crystal & symmetry & case & functional & remark & result & experiment \\
\hline
TlBa2O3Br & P4/nmm, no. 129 & - & MACE-MPA-0+D3(BJ) (machine-learned potential) & - & mean atomic volume 21.5 Å3/atom & - \\
ordered Ga0.5Al1.5NP & P3m1, no. 156 & +4.5% biaxial strain in the (0001) plane & HSE06 hybrid DFT & - & theoretical band gap Eg 0.45 eV & - \\
Pt4SO3 & I-42m & - & rSCAN & doubtful: it includes the strain energy of another functional's geometry & alloy formation enthalpy from the P42/mmc parent compounds PtS and PtO 9.822 meV atom⁻¹ & - \\
MgGa2ZnBa & I-4m2, no. 119 & - & r2SCAN meta-GGA & - & E_f -0.38 eV atom⁻¹ & - \\
SnAl2ZnO6 & P-3m1, no. 164 & - & HSEsol & - & theoretical smallest direct gap 0.571 eV & - \\
PtCo4 & Immm, no. 71 & - & GGA-PBEsol & - & lowest ω_opt(Γ) (< 0 if imaginary) 104.7 cm-1 & - \\
ordered In0.25Al0.5Ga0.25As0.5Sb0.5 & Pm, no. 6 & -1.5% biaxial strain in the (010) plane & GGA-PBEsol & without LO-TO splitting & ω_max(Γ) 363 cm-1 & - \\
RuSi2 & I4/mcm, no. 140 & - & HSE06 hybrid DFT & - & mean atomic volume 13.8 Å3/atom & - \\
MnWF6 & R-3 & - & r2SCAN meta-GGA & - & net spin moment 0.38 μB/atom & - \\
α-boron & - & - & GGA-PBEsol & - & second-order elastic constant C33 611.5 GPa; second-order elastic constant C44 205.7 GPa; isotropic Poisson ratio (VRH) 0.144; speed of sound (longitudinal, polycrystalline) 13.99 km s⁻¹; polycrystalline shear wave velocity 9.022 km s⁻¹; Debye temperature derived from elastic moduli 1530 K & B (phase not stated): Poisson's ratio 0.089, longitudinal speed of sound 14.2 km/s (ceramic, ultrasonic velocity), transverse speed of sound 9 km/s; B (β-rhombohedral, R-3m): Debye temperature 1220 K (100 K) \\
Nb4CN & I-4m2, no. 119 & - & PET-OMAD-S (machine-learned potential) & without LO-TO splitting & ω_max(Γ) 664 cm-1 & - \\
Mo3Nb2Ta & Cmmm, no. 65 & - & PET-OMat-S (machine-learned potential) & - & E_f -0.07 eV atom⁻¹ & - \\
RhRuZrZn & F-43m, no. 216 & - & r2SCAN-L & - & E_f -0.55 eV atom⁻¹ & - \\
ZnCo2HfGe2 & P-3m1, no. 164 & - & vdW-DF2 & - & mean atomic volume 15.5 Å3/atom & - \\
CuVO3 & Cm & - & AK13 & doubtful & direction-averaged optical dielectric constant 7.543; n∞ (orientational average) 2.746 & - \\
Ti2BiLiO6 & P4mm, no. 99 & - & GGA-PBEsol & - & theoretical smallest direct gap 2.586 eV & - \\
ZrTiAu & I4mm & - & PET-OMat-S (machine-learned potential) & without LO-TO splitting & ω_max(Γ) 254 cm-1 & - \\
ordered PtAl0.75Ga0.25Ge & P-43m, no. 215 & - & r2SCAN meta-GGA & - & mean atomic volume 17.4 Å3/atom & - \\
CoNi5 & P-62m & on the lattice of CoPd5 & DFT-LDA & - & DOS within ~0.2 eV of EF 2.163 states/eV per atom; electron spin polarization in an energy window around EF -81.97 %; highest spin magnetic moment among all atomic sites 1.951 μB & - \\
FeNi3Al4 & P4/mmm & +2.4% biaxial strain in the (100) plane & PET-OMAD-S (machine-learned potential) & - & strain energy Es 6.560 meV atom⁻¹; mean in-plane normal stress in the tension-positive convention 3.784 GPa & - \\
SnGeSi6 & Pm & +2.25% shear strain between [100] and [001] & GFN1-xTB (tight binding) & without LO-TO splitting & ω_max(Γ) 468 cm-1 & - \\
AlCu2Rh & P4/mmm, no. 123 & - & MS2 & - & DOS within ~0.2 eV of EF 0.271 states/eV per atom; Fermi velocity averaged over the Fermi surface 6.607 10⁵ m/s & - \\
NbFe4 & I4/mmm & - & r2SCAN meta-GGA & - & mean atomic volume 12.9 Å3/atom & - \\
TaSi5C6 & P3m1, no. 156 & - & r2SCAN meta-GGA & - & crystal density 4.944 g/cm3; mean NN distance 1.908 Å; cell length a 3.127 Å; cell length c 15.60 Å; avg. NN distance at the Ta site (4 neighbors) 2.064 Å & - \\